1. strontium palladium oxide Sr₃Pd₂O₅ in Immm, #71: r2SCAN meta-GGA E_form -2.10 eV per atom
2. RbRhH4 in P-1: r2SCAN meta-GGA E_form -0.25 eV per atom
3. Nb₃CsSBr₇ in P2₁/c, #14: r2SCAN+rVV10 N_4d(EF) of Nb in states/(eV·Nb atom) 0.53, N_3p(EF) of S in states/(eV·S atom) 0.045, N_4p(EF) of Br in states/(eV·Br atom) 0.074
4. calcium copper silicide CaCu₂Si in P6₃/mmc, #194: r2SCAN meta-GGA Bader partial charge averaged over Ca sites 1.41 e, Bader partial charge averaged over Cu sites -0.49 e, Bader partial charge averaged over Si sites -0.42 e
5. intermetallic YFe in R3̄m, #166: r2SCAN+rVV10 ρλ figure of merit along the worst transport axis 35.2 ×10⁻¹⁶ Ω m², degree of spin polarization of the current 22 %
6. titanium niobium selenide TiNb₃Se₆ in P6₃22, #182: r2SCAN meta-GGA μ_0M_s 0.056 T, electron spin polarisation at εF 76 %
7. strontium thulium tantalum oxide Sr₂TmTaO₆ in P2₁/c, #14: r2SCAN meta-GGA electron DOS mass mde 0.90 mₑ, conduction-band effective DOS at 300 K 2.1e+19 cm⁻³, energy separation to the next conduction band 0.03 eV, hole mass 5.5 mₑ, valence-band density-of-states effective mass 14 mₑ, effective DOS Nv (T = 300 K) 1.4e+21 cm⁻³
8. intermetallic Y₆Ru₂Ag in Immm, #71: r2SCAN meta-GGA mean atoms-in-molecules (AIM) basin volume for Y 21.1 Å3, mean atoms-in-molecules (AIM) basin volume for Ru 32.9 Å3, mean atoms-in-molecules (AIM) basin volume for Ag 38.6 Å3
9. AuGeSe in Pca2₁, #29: r2SCAN meta-GGA N_5d(EF) of Au in states/(eV·Au atom) 0.27, N_4s(EF) of Ge in states/(eV·Ge atom) 0.17, N_4p(EF) of Ge in states/(eV·Ge atom) 0.30, N_4p(EF) of Se in states/(eV·Se atom) 0.56
10. rubidium thallium bromide RbTl₅Br₆ in C2/m, #12: r2SCAN+rVV10 second-order elastic constant C46 9.5 GPa
11. sodium cerium nitride NaCe₂N₃ in Immm, #71: r2SCAN with spin–orbit coupling spin splitting of the valence band 0.00 meV, k-linear spin-splitting coefficient of the valence band 0.00 eV Å, spin splitting ΔCB 0.00 meV, spin-splitting strength α in the conduction band 0.00 eV Å
12. strontium manganese silicide SrMnSi in P4/nmm, #129: r2SCAN meta-GGA Pugh's ductility index (B/G) 1.29, longitudinal sound velocity 4.87 km/s, vt 3.00 km/s, average sound velocity 3.31 km/s, Debye temperature θD 345 K, amorphous limit of the lattice thermal conductivity 0.74 W m-1 K-1